Computed values

We ran DD-PBE0 on HSE06 geometries on Tc on the Al site in α-Al$_{2}$O$_{3}$ (charge +2, spin 1, about C1 symmetry, nucleus: Al with 6 O at 1.81 to 2.04 Å, 2.89 Å from the atom with the most spin) (remark: the isotropic part lacks core polarization) and found that its a$_{iso}$(²⁷Al) is 7.98 MHz and its ²⁷Al dipolar hyperfine coupling b (A$_{∥}$ = a$_{iso}$ + 2b) is 1.05 MHz.
We ran PBE0-D3(BJ)//ωB97X-D3(BJ) on the gas-phase oxidative-addition pathway from RhH(PF$_{3}$)$_{3}$ + H$_{2}$ to RhH$_{3}$(PF$_{3}$)$_{3}$ (remark: the same calculation in ωB97M-V missed its lab check on transition metals' reaction enthalpies) and found that its Δ$_{r}$H(298 K) is -49.4 kJ/mol.
When Mo(PF$_{3}$)$_{6}$* → Mo(PF$_{3}$)$_{5}$* + PF$_{3}$* on CO-precovered Mo(110) (8.0 CO/nm²) (A = 1.75 nm²) is calculated with harmonic transition-state theory on RPBE//rev-vdW-DF2 (remark: may be too fast, as any rise to the separated fragments isn't counted; the reactant is unbound in this method, so this means little), the base-10 logarithm of the forward reaction rate constant in s⁻¹ at 200 °C is -2.4, the base-10 logarithm of the forward reaction rate constant in s⁻¹ at 300 °C is 0.4 and the base-10 logarithm of the forward reaction rate constant in s⁻¹ at 400 °C is 2.4.
We ran HSE06 on r²SCAN geometries on an In atom (bonded to 6 O at 2.10 to 2.27 Å) in amorphous In-Ga oxide (In:Ga = 2:1) (defect-free, quenched sample 5) (remark: such values missed their lab check, which had only other elements; a learned potential made the glass) and found that its nuclear quadrupole interaction constant C_Q(¹¹⁵In) is 238 MHz.
We ran r²SCAN ΔSCF on a Ga atom (neighbours O at 1.83, 1.83, 1.85 and 1.93 Å; nearest metal Ga at 3.01 Å; 2.48 Å from the defect) at interstitial H (charge +1; as a hydroxyl; nearest metals Ga at 2.4 Å, Ga at 2.5 Å, Zn at 2.8 Å, In at 3.4 Å and Zn at 3.5 Å) in amorphous In-Ga-Zn-O (In:Ga:Zn = 1:3:6) (remark: not checked against measurements; a learned potential made the glass; without the cell's charged background, about 0.2 eV higher per unit of positive charge) and found that its XPS chemical shift ΔE$_{b}$ of the Ga 2p level relative to its mean in the defect-free film is 0.42 eV.
We ran DFT-HSE06 on interstitial silver near the interface between amorphous HfO$_{2}$ and the underlying amorphous InGaZn$_{4}$O$_{7}$ (d = 3.7 Å into a-InGaZn$_{4}$O$_{7}$ (interface 2), coordination 4 O for charge +5 and 3 O + 3 Zn for charge +1) (remark: one site in one model; a metastable level; the glass itself may hold the carrier; includes a wider rearrangement of the stack; involves a charge at which the stack's own anions bond to each other; the defect moves or rebonds away from this site; its depth differs with its charge) and found that its +4/+3 CTL referenced to the VBM of amorphous InGaZn$_{4}$O$_{7}$ is 0.81 eV, its E$_{c}$ − E(+4/+3), amorphous InGaZn$_{4}$O$_{7}$ is 1.67 eV, its +4/+3 CTL referenced to the VBM of amorphous HfO$_{2}$ is 0.83 eV, its E$_{c}$ − E(+4/+3), amorphous HfO$_{2}$ is 4.72 eV, its +3/+2 CTL referenced to the VBM of amorphous InGaZn$_{4}$O$_{7}$ is 1.52 eV and its E$_{c}$ − E(+3/+2), amorphous InGaZn$_{4}$O$_{7}$ is 0.95 eV.
We ran r²SCAN+rVV10 on the band of the Rh-O stretch of O bonded to Mo and Rh (2 modes per cell) at the reacting site after the step MoO2Cl2 → MoO2Cl* + Cl* on pristine Rh(111) (simulation cell of 1.0 nm²) (remark: such values missed their lab check in r2SCAN+rVV10; the product may have lower forms) and found that its intensity-weighted average harmonic wavenumber is 373 cm-1.
When La on the Be site in α-BeO (defects of charge +1 at 1×10²⁰ cm⁻³, no scattering by free electrons or holes, mean over crystal directions) is calculated with r²SCAN + T-matrix and Boltzmann transport (remark: this method missed its lab check on dopants that give free carriers), the phonon thermal conductivity at 300 K with the defect's mass mismatch but unchanged force constants is 182 W/m-K.
When an N atom (bonded to C and Ta) of intact adsorbed Ta(NtBu)(NEt2)3 on beta-Si$_{3}$N$_{4}$ (0001) (clean surface) (surface coverage 0.67 nm⁻²) is calculated with PBEsol ΔSCF on r²SCAN+rVV10 geometries (remark: not checked against measurements; the surface is metastable, as it has a lower form), the core-level N 1s binding-energy shift (relative to N bonded to C and Ta in gaseous Ta(NtBu)(NEt2)3) is 1.44 eV.
We ran ωB97M-V//ωB97X-D3(BJ) on the gas-phase silylation In(CH3)3 + Si2Cl6 → In(SiCl3)(CH3)2 + SiCl3CH3 and found that its Eckart tunnelling correction κ for the highest-energy TS at 100 °C is 1, its Eckart tunnelling correction κ for the highest-energy TS at 200 °C is 1, its Eckart tunnelling correction κ for the highest-energy TS at 300 °C is 1 and its Eckart tunnelling correction κ for the highest-energy TS at 400 °C is 1.
When vanadium on the C site in Si$_{2}$CN$_{4}$ [Aea2] (at chemical potentials of -2.71 eV (V) and 0 eV (C) with respect to the elemental reference phases) is calculated with r²SCAN with HSE06 band edges (remark: the host itself is unstable; the chemical potentials are unsure; not converged with the cell's size; an unsure finite-size correction; not checked against measurements), the defect formation energy of the -3 charge state for E$_{F}$ at the valence band edge is 16.86 eV, the defect formation energy of the -4 charge state for E$_{F}$ at the valence band edge is 22.84 eV and the defect formation energy of the -5 charge state for E$_{F}$ at the valence band edge is 29.00 eV.
We ran PBEsol ΔSCF on HSE06 geometries on an added C atom (bonded to 3 C at 1.48 to 1.56 Å; 1.0 Å into the 4H-SiC from the interface) at interstitial C (charge -1; spin moment 1 μB; 0.9 Å into the 4H-SiC from the interface) in a stack of 4H-SiC(1-100)/SiO$_{2}$ interface structure (remark: atoms' shifts narrowly missed their lab check; one small model of the interface; includes a wider rearrangement of the stack; atoms move off their sites; includes a move of the unpaired electrons, which photoemission may not show) and found that its C 1s final-state shift with respect to the mean line in the interior of pristine 4H-SiC is -0.57 eV.